We ran r2SCAN meta-GGA on a Zn atom (with a share of the trapped electrons; neighbours O at 2.10, 2.13, 2.15 and 2.27 Å; nearest metal Ga at 2.61 Å; 1.92 Å from the defect) at an O vacancy (charge 0; the missing O was bonded to 2 Ga and 1 Zn; nearest metals Ga at 1.3 Å, Zn at 1.9 Å, Ga at 2.7 Å, Zn at 2.8 Å and In at 3.4 Å) in amorphous In-Ga-Zn oxide (In:Ga:Zn = 2:1:2) (remark: not checked against measurements; a learned potential made the glass; includes a lasting rearrangement of the glass; with the core hole its sign may differ) and found that its initial-state Zn 1s binding energy relative to the average for zinc in the defect-free film is 0.31 eV and its Zn 1s binding energy shift in the initial-state approximation, relative to the same atom without the defect is 0.51 eV.

When an F atom (bonded to Mo; F-Mo 1.83 Å; one of 2 alike) of intact adsorbed MoF6 on pristine (101) facet of anatase TiO₂ (coverage 0.86 per nm²) is calculated with r2SCAN ΔSCF on r2SCAN+rVV10 geometries (remark: not checked against measurements; at best metastable, as a reacted form is lower), the F 1s core-level shift (CLS) from the line of F bound to Mo in gas-phase MoF₆ is -2.42 eV, the F 1s BE shift, initial-state part (reference: F bonded to Mo in gas-phase MoF₆) is -0.69 eV and the final-state relaxation contribution to the F 1s chemical shift from fluorine bonded to molybdenum in the free MoF₆ molecule is -1.73 eV.

We ran DD-PBE0 on interstitial oxygen in amorphous gallium zinc oxide (Ga:Zn = 1:1) (at a site where it rests at charge 0 as a peroxide ion, with O bonded to Ga at 1.92 Å, Ga at 1.93 Å, and O bonded to Zn at 2.04 Å, Zn at 2.13 Å, Fermi level at the conduction band minimum, against ½O2) (remark: a learned potential made the glass; not checked against measurements, and a related check on crystals missed; one site in one model; may include the glass's own relaxation; includes a lasting rearrangement of the glass) and found that its defect formation energy E^f[X^q] for q = -2 is -2.91 eV.

We ran r2SCAN molecular dynamics on one impact of a neutral 50 eV Ar atom on amorphous SiO₂ with 2.1 OSiMe3/nm² and 2.1 OH/nm² (incident along the normal, aimed at a point 0.1 Å from the highest Si atom, on a line that passes 1.55 Å from H 1.8 Å above the top and 1.67 Å from H 1.9 Å above the top, slab at 0 K, depths below the host's highest atom, negative above it) (remark: the total energy wasn't well conserved; one trajectory, not a mean; a learned potential made the glass) and found that its lattice kinetic energy of the slab at time 0.8 fs is 0.00 eV, its lattice kinetic energy of the slab at time 5 fs is 0.00 eV, its lattice kinetic energy of the slab at time 9.2 fs is 0.03 eV, its lattice kinetic energy of the slab at time 13.4 fs is 0.45 eV, its lattice kinetic energy of the slab at time 17.8 fs is 1.95 eV and its lattice kinetic energy of the slab at time 23.5 fs is 14.35 eV.

We ran r2SCAN meta-GGA on an O atom (bonded to 4 Ga; 3.58 Å from the defect) at interstitial H (charge -1; as a hydroxyl; nearest metals Ga at 2.4 Å, Ga at 2.5 Å, Ga at 2.8 Å, Ga at 3.0 Å and Ga at 3.2 Å) in amorphous Ga-Zn mixed oxide with a molar Ga-to-Zn ratio of 5:1 (remark: such values missed their lab check; a learned potential made the glass; metals trap two of the electrons; includes a lasting rearrangement of the glass) and found that its NQCC C_Q for ¹⁷O is -1.62 MHz and its electric field gradient asymmetry parameter is 0.58.

When the reaction Zr(DME)* + 4 F* → Zr vacancy + ZrF4(DME)(g) (DME = 1,2-dimethoxyethane) at a top Zr atom (originally bonded to 6 F) on β-ZrF4(100) (1.54 nm² cell) is calculated with RPBE//r2SCAN+rVV10 (remark: not checked against measurements), the energy change on desorption of the etch product is -0.05 eV.

We ran r2SCAN + Landauer transport on Mg at the Σ9 (114)[11̄0] symmetric tilt grain boundary in bcc W (substituting for W, 1.17 solute atoms per nm²) (remark: this method missed its lab check on pure metals' clean boundaries; may not be converged) and found that its increase in resistance-area product over the clean boundary is 0.060 fΩ m², its RA is 1.38 fΩ m², its mean electron reflectivity is 54.5 % and its Landauer conductance per unit area is 0.3953 ×10¹⁵ S/m².

When the reaction (CH3)2NNH2* → CH3N(CH2)NH2* + H* on Ru(0001) precovered with 1.3 cod per nm² (1.59 nm² cell, cod: 1,5-cyclooctadiene) is calculated with harmonic transition-state theory on rev-vdW-DF2 (remark: this method missed its lab check on clean surfaces' barriers; any barrier to entering the layer is left out; may be too fast, as any rise to the separated fragments isn't counted), the log₁₀ of the reaction probability per gas-surface collision at 300 °C, without blocking by the layer is 0.0.

We ran LC-ωPBE-D3(BJ)/SMD//B3LYP-D4 with no outer waters on the aqueous conversion of [Sc(NO3)(OH)(H2O)4]⁺ (distorted pentagonal bipyramidal, singlet, ligand bound by 2 O) to [Sc(NO3)(OH)(H2O)5]⁺ (dodecahedral, singlet, ligand bound by 2 O) (balanced by liquid water; ligand, in any protonation state: nitrate) (remark: not checked against measurements) and found that its standard ΔG at 25 °C is 22.7 kJ/mol.

When the etch step (*N)SiF3 + Cl(g) → *N• + SiClF3(g) (Cl• breaking the last Si-N back bond, from the Si side; once the site has reacted with 2 HF) on β-Si₃N₄(0001) surface terminated with 6.0 F and 6.0 NH per nm² (1.50 nm² cell) is calculated with HSE06-D3(BJ)//r2SCAN+rVV10 with a ωB97M-V cluster correction (remark: not checked against measurements), the desorption energy of the product molecule is 0.40 eV.

We ran TASK on r2SCAN geometries on Sn-doped BP (F-43m, 6.7×10²⁰ cm⁻³, 1.56% of B sites substituted) (periodic array of neutral dopants, at the undoped r2SCAN lattice, no spin-orbit coupling) (remark: the same calculation in HSE06 missed its lab check) and found that its Fermi energy EF above the valence-band maximum (VBM) is 1.567 eV, its m*e,opt is 0.351 m_e and its ωp (unscreened) is 1.62 eV.

We ran HSE06 hybrid DFT on a vacant Al site neighboring a Hf-for-Al substitution in alpha-Al₂O₃ (charge +1, spin 3/2, about C1 symmetry, nucleus: Al with 6 O at 1.83 to 1.96 Å, 3.71 Å from the atom with the most spin) (remark: the ground state is unsure) and found that its e²qQ/h of ²⁷Al is -2.96 MHz, its asymmetry parameter η is 0.58, its net spin within the atom's Voronoi cell is -0.009 electrons, its s contribution to the site's PAW-sphere spin magnetisation is -0.004 electrons, its p-orbital spin population in the atom's PAW sphere is -0.007 electrons and its d-projected spin magnetization within the atom's PAW sphere is -0.001 electrons.

We ran HSE06 hybrid DFT on a Zr-for-Al substitution neighboring an O-for-N substitution in AlN (charge 0, spin 1, about Cs symmetry, nucleus: Al with 4 N at 1.85 to 1.90 Å, 3.33 Å from the atom with the most spin) (remark: the ground state is unsure) and found that its e²qQ/h of ²⁷Al is -3.21 MHz, its asymmetry parameter η is 0.21, its net spin within the atom's Voronoi cell is 0.011 electrons, its s contribution to the site's PAW-sphere spin magnetisation is 0.001 electrons, its p-orbital spin population in the atom's PAW sphere is 0.003 electrons and its d-projected spin magnetization within the atom's PAW sphere is 0.002 electrons.

We ran PBEsol ΔSCF on r2SCAN+rVV10 geometries on an N atom (in C2H6N; bonded to 2 C, and to Hf of the surface) of the adsorbed product of the step Sn(NMe2)4 → Sn(NMe2)3* + NMe2* on bare monoclinic HfO2(-111) (coverage 0.76 per nm²) (remark: not checked against measurements; the product may have lower forms) and found that its ΔBE(N 1s) relative to N bound to 2 C and Sn in TDMASn vapor is -1.21 eV.

When Br-doped ZnTe (F-43m, 5.6×10²⁰ cm⁻³, 3.12% of Te sites substituted) (periodic array of neutral dopants, at the undoped r2SCAN+rVV10 lattice, no spin-orbit coupling) is calculated with HSE06 on r2SCAN geometries (remark: this method missed its lab check; the sampled k-points may miss some valleys), the shift of the absorption edge to higher energy in the dopant-free host with the same number of extra electrons in jellium is 0.664 eV, the electron optical mass in the jellium-doped pure host at equal carrier density is 0.244 m_e and the unscreened Drude plasma energy with the dopants replaced by jellium at the same free-electron density is 1.77 eV.

When cubic KTaO₃ [Pm3̄m] (cubic perovskite structure) is calculated with r2SCAN meta-GGA, the a-axis length is 3.990 Å. As measured, it has a = 3.989 Å (single crystal).

When a parallel bilayer of WSi2N4 sliding from AbBcBbA BcCaCcB to AbBcBbA CaAbAaC stacking (at -4% biaxial strain, sites lettered from the bottom, anions in capitals) is calculated with r2SCAN+rVV10 (remark: this method missed its lab check), the width of a shear stacking boundary according to the Frenkel-Kontorova model is 8.48 nm.

When the reactant complex of the gas-phase protolysis TaH(NH2)2Cp2 + NH3 → Ta(NH2)3Cp2 + H2 (singlet) is calculated with PBE0-D3(BJ)//ωB97X-D3(BJ) (remark: not checked against measurements), the relative enthalpy ΔH at 298 K (isolated reactants taken as zero) is -15.4 kJ/mol.

We ran ωB97X-D3(BJ) on the transition state of the gas-phase protolysis Pt(CH3)3Cp + HI → Pt(CH3)2CpI + CH4 (singlet path, step 2 of 2) and found that its magnitude of the imaginary vibrational frequency is 64 cm⁻¹, its length of the additional Pt-H bond between the two reactants is 1.94 Å, its Mayer bond order for the additional inter-reactant Pt-H bond is 0.19 and its q_Hirshfeld (first reactant fragment) is 0.64 e.

When the aqueous first transition state of Si-O bond cleavage by anionic H₂F₃⁻ in Si(CH₃)₂(OH)-OSi(OH)₃, an OSG low-k cluster model (3 further explicit waters, etchant at 1 mol/L, associative path; at this point: Si-F forms and H transfer) is calculated with B3LYP-D4/C-PCM, the d(Si–O) for the bond to the leaving group is 1.778 Å, the magnitude of the imaginary vibrational frequency is 120 cm⁻¹, the forming Si–F bond distance is 2.180 Å and the angle between the forming bond and the leaving-group bond is 171 deg.

We ran RPBE//rev-vdW-DF2 on the reaction Ni(iPr-amd)2(g) + 2 SiH2I2(g) → NiSi2(s) + 2 CH3CH(CH3)NCHCH3(g) + 2 CH3CN(g) + C2H2(g) + 2 H2(g) + 4 HI(g) (iPr-amd: N,N'-diisopropylacetamidinate) (remark: this method missed its lab check, putting depositions too far uphill) and found that its electronic reaction energy ΔEr is 4.94 eV, its thermodynamic driving force as ΔG of reaction at 200 °C, each gas at 1 bar is -1.76 eV, its thermodynamic driving force as ΔG of reaction at 300 °C, each gas at 1 bar is -2.94 eV and its thermodynamic driving force as ΔG of reaction at 400 °C, each gas at 1 bar is -4.13 eV.

We ran DD-r2SCAN + one-dimensional multiphonon theory with HSE06 coupling on a substitutional Sb impurity neighboring a substitutional S impurity in Si (net spin 0 μB at charge +1 and 1 μB at charge 0) (remark: it has rearranged away from the named sites; from an extrapolated curve; near or past the s-wave limit, so it only shows fast capture; depends on where the coupling is taken; such values missed their lab check badly, and real capture can be far faster) and found that its direct nonradiative multiphonon electron capture cross section at T = 300 K, initial charge state +1 is 6.7e-14 cm².

When a Si atom (bonded to 1 H at 1.47 Å, 2 O at 1.64 to 1.68 Å and 1 N at 1.76 Å; bonded to the added H; 1.7 Å into the amorphous Si4O5N2 from the interface) at an O vacancy with added H (charge 0; spin moment 1 μB; 0.3 Å into the amorphous Si4O5N2 from the interface) in a stack of Si₄O₅N₂-covered Si(001) is calculated with PBEsol ΔSCF on HSE06 geometries (remark: atoms' shifts narrowly missed their lab check; one small model of the interface; the mean of any spin-split line; the frozen core made Si's shifts 12% too large in test molecules; includes this model's interface dipole), the ΔBE(Si 2p) vs. the interior mean of defect-free Si is 3.01 eV.

We ran r2SCAN+rVV10 on Ge+Ce co-substituted ZrO₂ with the tetragonal P42/nmc structure (cation-site fractions: 6.25% Ge, 6.25% Ce) (stress-free, one quasi-random Zr28Ge2Ce2O64 cell) and found that its effective CN of Ge is 4.0, its average bond distance of Ge to its bonded neighbors is 1.791 Å, its effective CN of Zr is 6.9, its average bond distance of Zr to its bonded neighbors is 2.160 Å, its effective CN of Ce is 7.8 and its average bond distance of Ce to its bonded neighbors is 2.305 Å.

When vacancy-assisted Sb migration in orthorhombic NiSi [Pnma] (on Si's site, paired with a vacancy of Si, axes b < a < c, rich limits set by the pure elements or spontaneous vacancies, ignoring other compounds) is calculated with RPBE on r2SCAN geometries (remark: the same calculation in r2SCAN missed its lab check; an upper bound; diffusion in real samples may be far faster), the activation energy of diffusion with equilibrium vacancies, Ni-rich is 1.46 eV and the activation energy of diffusion with equilibrium vacancies, Si-rich is 2.38 eV.

We ran ωB97M-V/SMD//B3LYP-D4 on the aqueous cleavage of the Si-Si bond of Si(OSiH3)(SiH3)(OH)-SiH3 (a cluster model of silicon with oxygen) by F⁻ (3 further explicit waters, etchant at 1 mol/L, associative path) (remark: this method missed its lab check) and found that its gas-phase electronic term ΔE‡_gas of the Gibbs energy of activation at 25 °C is -107.3 kJ/mol, its implicit solvation contribution to the free energy barrier at 25 °C is 80.8 kJ/mol, its ZPE correction to the activation free energy at 25 °C is 9.4 kJ/mol, its thermal enthalpy contribution to ΔG‡ at 25 °C is -2.4 kJ/mol and its entropy term (-TΔS) of the free energy barrier at 25 °C is 59.7 kJ/mol.

When an ordered monolayer of the alkene C20H40 (Ge-H* + R-CH=CH2 → Ge-CH2CH2R*, R = octadecyl) on H/Ge(111) (1 ML, on-top sites) (3.61 molecules per nm², 1 per cell) is calculated with rev-vdW-DF2, the number of gauche defects in the tails is 0 per cell, the average number of bonds formed with the substrate is 1 per molecule and the C–Ge adsorption bond length (C of the molecule, Ge of the surface) is 2.01 Å.

We ran RPBE on copper substituted for aluminum at the coincidence interface of RhAl(110) and oxygen-terminated alpha-quartz SiO₂(0001) (one solute atom per 1.25 nm², matched at 10:6 surface cells, rotated by 0°, SiO2 strained by 0.9% and -1.1%) (remark: not checked against measurements; an idealized interface, with no sites tried inside the SiO2; the partner has distorted) and found that its energy change on moving the solute from a substitutional site in bulk RhAl to the most stable segregation site is 0.71 eV.

When a surface In atom (bonded to 5 O, and to Cl of the adsorbate; 1.3 Å below the adsorbate-free surface's top heavy atom) beside reacted HfCl4 (split into Cl3Hf (on In and O) and Cl (on In)) on OH-terminated bixbyite In₂O₃(111) with a bridging OH density of 3.4 nm⁻² (coverage 0.56 per nm²) is calculated with PBEsol ΔSCF on r2SCAN+rVV10 geometries (remark: its lab check passed, but had no case like this; its calibration, in a metal, may not carry over; other products may be lower), the binding energy Eb of the indium 3d5/2 level with respect to the vacuum level of the surface without adsorbates (calibrated to one measured line) is 448.62 eV.

We ran ωB97M-V/C-PCM//B3LYP-D4 on the aqueous Si(OH)F₂-CH₂SiH₃ + NH₂O⁻ reaction (Si-C bond broken, SiC or SiCO cluster model) (3 further explicit waters, etchant at 1 mol/L, associative path) (remark: this method missed its lab check) and found that its Gibbs free energy barrier at 25 °C (largest rise from the reactants or any preceding minimum, including off-path minima) is 123.2 kJ/mol and its log10 k (Eyring, per bond, k in s⁻¹, 25 °C, 1 M etchant) is -8.8.

When C absorbed interstitially just under the Sc-terminated ScSi(010) surface (axes c < a < b, 1.7 C atoms/nm², most stable site 2.15 to 4.3 Å deep) is calculated with rev-vdW-DF2 (remark: run without spin, though it may be magnetic), the vertical offset of C above the highest atoms of the clean substrate is -3.16 Å, the nearest C–Si separation is 2.01 Å, the nearest C–Sc separation is 2.17 Å and the Bader net atomic charge Q(C) is -2.11 e.

We ran PBE0-D3(BJ)//ωB97X-D3(BJ) on the gas-phase protolysis TaH3Cp2 + CH3C(O)OH → TaH2(CH3C(O)O)Cp2 + H2 (remark: the same calculation in ωB97M-V missed its lab check on activation energies; part of the path wasn't followed, so the barrier may be higher) and found that its 298 K activation enthalpy for the singlet channel measured from the separated-reactant asymptote is 76.4 kJ/mol.